Simulation summary

Compound, Space group, Case, Functional, Atomic volume [A^3/atom]
anti-CdI2-type Ti₂O, -, -, HSE12s, 11.8
Sn4SiGe5, Imm2, -1% biaxial strain in the (010) plane, MACE-MPA-0 (machine-learned potential), 27.1